Calculations on Sr$_4$LaTe$_5$ (strontium lanthanum telluride) (space group I4/m) with r2SCAN+rVV10, from the optical spectrum yield a conduction-electron plasma energy of 2.44 eV.
Calculations on La2In3Sn3 (space group Pmmm) with r2SCAN, from the optical spectrum yield a conduction-electron plasma energy of 5.91 eV.
Calculations on Hf$_6$Sn$_2$O (hafnium tin oxide) (space group P4/mnc) with r2SCAN, from the optical spectrum yield a conduction-electron plasma energy of 2.42 eV.
Calculations on Nb$_3$AlC$_2$ (niobium aluminum carbide) (space group P6$_3$/mmc) with r2SCAN, from the optical spectrum yield a conduction-electron plasma energy of 2.45 eV.
With r2SCAN, from the optical spectrum, we obtain for Ni$_4$Ca$_3$B$_4$N$_3$ (space group I4/mmm) a conduction-electron plasma energy of 3.47 eV.
With r2SCAN, from the optical spectrum, we obtain for Ba3O (space group R-3) a conduction-electron plasma energy of 1.61 eV.
Calculations on Ti$_3$TeS$_5$ (space group P3m1) with r2SCAN+rVV10, from the optical spectrum yield a conduction-electron plasma energy of 1.71 eV.
With r2SCAN, from the optical spectrum, we obtain for Sr2PtZn3 (space group Cm) a conduction-electron plasma energy of 3.95 eV.
Calculations on intermetallic MoOs$_3$ (space group P6$_3$/mmc) (wavelength: 633, thickness: 10) with r2SCAN, from the optical spectrum yield a conduction-electron plasma energy of 6.60 eV.
With r2SCAN, from the optical spectrum, we obtain for intermetallic Li$_2$Sr$_2$Mg$_{15}$ (space group R$\bar{3}$m) a conduction-electron plasma energy of 4.20 eV.
Calculations on intermetallic Ca$_3$Zn (space group Cmcm) (wavelength: 555, thickness: 10) with PBEsol, from the optical spectrum yield a conduction-electron plasma energy of 3.21 eV.
With r2SCAN, from the optical spectrum, we obtain for intermetallic YSn$_2$ (space group Cmmm) a conduction-electron plasma energy of 3.66 eV.
Calculations on HfZrN (hafnium zirconium nitride) (space group Pmn2$_1$) with r2SCAN, from the optical spectrum yield a conduction-electron plasma energy of 3.84 eV.
Calculations on TiTa$_2$C (titanium tantalum carbide) (space group Cmmm) with r2SCAN, from the optical spectrum yield a conduction-electron plasma energy of 4.13 eV.
Calculations on IrWO6 (space group P21/c) with r2SCAN, from the optical spectrum yield a conduction-electron plasma energy of 2.35 eV.
Calculations on Ba6Bi3O2 (space group I4/mmm) with r2SCAN+rVV10, from the optical spectrum yield a conduction-electron plasma energy of 1.61 eV.